First-principles data

formula  symmetry  theory  result
NaSb2F7·H2O  P21/c, #14  r²SCAN  O–H nearest-neighbor distance 0.97 Å; H–F nearest-neighbor distance 1.72 Å; Sb–F nearest-neighbor distance 1.94 Å; Na–F nearest-neighbor distance 2.28 Å
Ca3Ag7Ge4  Imm2  r²SCAN  minimum Ge–Ge interatomic distance 2.58 Å; Ag–Ge nearest-neighbor distance 2.61 Å; minimum Ag–Ag interatomic distance 2.75 Å; Ca–Ag nearest-neighbor distance 3.11 Å; Ca–Ge nearest-neighbor distance 3.14 Å
Co2FeS4 (cobalt iron sulfide)  Fd-3m, #227  r²SCAN  Co–S nearest-neighbor distance 2.26 Å; Fe–S nearest-neighbor distance 2.27 Å
KHf2Te4 (potassium hafnium telluride)  C2/m, #12  r2SCAN+rVV10  Hf–Te nearest-neighbor distance 2.88 Å; K–Te nearest-neighbor distance 3.46 Å
YMnRhGe2  I-4m2  r²SCAN  minimum Ge–Ge interatomic distance 2.48 Å; Mn–Ge nearest-neighbor distance 2.49 Å; Rh–Ge nearest-neighbor distance 2.49 Å; Y–Ge nearest-neighbor distance 3.11 Å
Ba3Ru2Sn7 intermetallic  Cmmm, #65  r²SCAN  Ru–Sn nearest-neighbor distance 2.62 Å; Ba–Ru nearest-neighbor distance 3.48 Å; Ba–Sn nearest-neighbor distance 3.50 Å
IrIn6Ge2 (iridium indium germanide)  P-62m, #189  r²SCAN  Ir–In nearest-neighbor distance 2.80 Å; In–Ge nearest-neighbor distance 2.82 Å
Ge1 Pd4 Se8  R-3m, #166  r²SCAN  Pd–Se nearest-neighbor distance 2.52 Å; Ge–Se nearest-neighbor distance 2.65 Å
Ir2ZnIn2 intermetallic  C2/c, #15  r²SCAN  Ir–Zn nearest-neighbor distance 2.48 Å; Ir–In nearest-neighbor distance 2.76 Å
Sc2ZrPd4Ge4  Immm  r²SCAN  Pd–Ge nearest-neighbor distance 2.46 Å; Zr–Ge nearest-neighbor distance 2.92 Å; Sc–Ge nearest-neighbor distance 2.93 Å
Zr6BBi2  P-62m  r²SCAN  Zr–B nearest-neighbor distance 2.57 Å; Zr–Bi nearest-neighbor distance 3.04 Å
NiMn3Cr2(PO4)6  P1  r2SCAN+U  P–O nearest-neighbor distance 1.48 Å; Mn–O nearest-neighbor distance 1.83 Å; Ni–O nearest-neighbor distance 1.97 Å; Cr–O nearest-neighbor distance 1.99 Å
YScGa  Pnma  r²SCAN  Sc–Ga nearest-neighbor distance 2.83 Å; Y–Ga nearest-neighbor distance 3.12 Å
K3PbS3 (potassium lead sulfide)  C2/m, #12  r2SCAN+rVV10  Pb–S nearest-neighbor distance 2.48 Å; K–S nearest-neighbor distance 3.07 Å
Cu6GaSn  P-6m2  r²SCAN  minimum Cu–Cu interatomic distance 2.52 Å; Cu–Ga nearest-neighbor distance 2.63 Å; Cu–Sn nearest-neighbor distance 2.67 Å
C14H10N2O2  P-1, #2  r2SCAN+rVV10  C–H nearest-neighbor distance 1.08 Å; C–N nearest-neighbor distance 1.16 Å; C–O nearest-neighbor distance 1.21 Å; minimum C–C interatomic distance 1.37 Å
Tl2MnBr4 (thallium manganese bromide)  P21/m, #11  r2SCAN+U+rVV10  Mn–Br nearest-neighbor distance 2.48 Å; Tl–Br nearest-neighbor distance 3.27 Å
Y3Mg3CuZnGa  P-6  r²SCAN  Mg–Cu nearest-neighbor distance 2.78 Å; Mg–Zn nearest-neighbor distance 2.83 Å; Mg–Ga nearest-neighbor distance 2.84 Å; Y–Cu nearest-neighbor distance 3.01 Å
CePd3Ga8 intermetallic  R-3m, #166  r²SCAN  Pd–Ga nearest-neighbor distance 2.59 Å; Ce–Ga nearest-neighbor distance 3.14 Å
Cs3ICl2  P-3m1  r2SCAN+rVV10  Cs–Cl nearest-neighbor distance 3.48 Å; Cs–I nearest-neighbor distance 3.79 Å
F7 Kr1 Sb1  P21/c, #14  r2SCAN+rVV10  Kr–F nearest-neighbor distance 1.80 Å; Sb–F nearest-neighbor distance 1.87 Å
KLiCu2Te2  C2/m  r²SCAN  minimum Cu–Cu interatomic distance 2.52 Å; Li–Cu nearest-neighbor distance 2.57 Å; Cu–Te nearest-neighbor distance 2.59 Å; K–Te nearest-neighbor distance 3.53 Å
Co5IrPt6  Immm  r²SCAN  Co–Pt nearest-neighbor distance 2.64 Å; Co–Ir nearest-neighbor distance 2.67 Å
KCoRuCl6  C2  r2SCAN+U+rVV10  Ru–Cl nearest-neighbor distance 2.34 Å; Co–Cl nearest-neighbor distance 2.42 Å; K–Cl nearest-neighbor distance 3.06 Å